First-principles data

formula; case; functional; remark; result
Ge–H bond scission by HF2⁻(aq) in the Ge(GeH3)2(OH)-H cluster model of germanium; microsolvated by 3 extra waters, 1 mol/L etchant, direct reaction without forming an adduct, not the most favorable path found; PBE0-D3(BJ)/SMD//B3LYP-D4; "this method missed its lab check; ωB97M-V's barriers for Ge and SiGe are far above those from measured etch rates"; activation free energy at 25 °C (largest rise from the reactants or any earlier minimum) 119.8 kJ/mol
the aqueous cleavage of the Si-Cl bond of Si(OSiH3)(OH)2-Cl (a cluster model of SiO2 with leftover Cl) by acid hydrolysis with H3O⁺; 3 further explicit waters, etchant at 1 mol/L, associative path; LC-ωPBE-D3(BJ)/SMD//B3LYP-D4; "this method missed its lab check; probably too high, as the hydronium must stay beside the bond"; "activation free energy at 25 °C (largest rise from the reactants or any earlier minimum) 64.4 kJ/mol; log10 of the reaction rate per bond in 1/s from the Eyring equation at 25 °C with 1 M etchant 1.5"
aqueous cleavage of the Si-O bond of Si(OH)-O at a corner of the cage Si4O6, whose other corners bear H (a cluster model of SiO2) by HF2⁻; 1 M etchant, 3 more waters treated explicitly, associative channel; PBE0-D3(BJ)/SMD//B3LYP-D4; this method missed its lab check; "activation free energy at 25 °C (largest rise from the reactants or any earlier minimum) 38.1 kJ/mol; log10 of the reaction rate per bond in 1/s from the Eyring equation at 25 °C with 1 M etchant 6.1"
In-O bond scission by aqueous OH⁻ in In(OH)2(H2O)-OSi(OH)3 (a model cluster for In silicate); 3 additional explicit water molecules, 1 M etchant, hydrolysis; ωB97M-V/SMD//B3LYP-D4; "this method missed its lab check; the metal has fewer neighbors than in many solids, so may react far more easily than its film; the metal may hold too few waters; ωB97M-V's barriers on metals are below measured ones; forms with a further bridge, which can be much lower, were left out"; "activation free energy at 25 °C (largest rise from the reactants or any earlier minimum) 24.5 kJ/mol; log10 of the reaction rate per bond in 1/s from the Eyring equation at 25 °C with 1 M etchant 8.5"